Computed values

With OFR2, we obtain for FeCoGa2 (P4/mmm) a maximum local magnetic moment of 0.53 Bohr magnetons, a saturation magnetization of 0.06 T and an absolute value of the spin polarization at E$_{F}$ of 56 %.

With r2SCAN+rVV10, we obtain for NdH2Cl (#166) a heat of formation of -1.42 eV atom⁻¹.

With r2SCAN, we obtain for rhombohedral NbZr$_{3}$Se$_{8}$ (#166) (remark: the magnetic order is undecided) a maximum local magnetic moment of 0.49 Bohr magnetons, a saturation magnetization of 0.00 T, an absolute value of the spin polarization at E$_{F}$ of 0.00 % and an E(lowest non-FM order) − E(FM) of -4 meV per magnetic atom.

Calculations on the (22-1) surface of SnNbO4 (C2/c) with r2SCAN (remark: perhaps lowered by a distortion) yield a surface energy of 0.68 J/m^2.

Calculations on Mn6Co5Ga (Cmmm) (double counting: fixed, kelvin: 600) with r2SCAN+DMFT at 600 K with a fixed double counting yield a relative DMFT spectral weight of the magnetic ions at the poorer gap edge (taken as 0 for no gap or a gap set by a wide band) of 0.00 %.

With r2SCAN, we obtain for tetragonal Cd$_{4}$CsAs$_{3}$ (#123) a calculated band gap of 0.65 eV.

Calculations on the (010) surface of orthorhombic NiY$_{3}$ (#62) with r2SCAN yield a surface energy of 1.08 J/m^2.

With TDDFT on the F centre (PBE0, in an embedded cluster), we obtain for tetragonal LiKSe (#129) a TDDFT ⟨E$_{abs}$⟩ of the F center of 2.50 eV, a lowest F-center absorption energy (TDDFT) of 2.33 eV and a F-band splitting from TDDFT of 0.25 eV.